DFT results

hydroxylated (101) face of α-cristobalite SiO$_{2}$ with 4.9 OH nm⁻² present as single silanols, loss peak (mostly the bend of OH bonded to Hf and Si) in the infrared difference spectrum (after less before, reacting groups only, field normal to the surface, 20 cm-1 line width) of the step O-HfCl3* + H2O2 → O-HfCl2(OOH)* + HCl (earlier: HfCl4 binds at O-H and loses Cl as HCl), 1.6 nm² surface cell by r²SCAN+rVV10 (remark: such values missed their lab check in r2SCAN+rVV10; the product may have lower forms) → wave number (harmonic) 1136 cm-1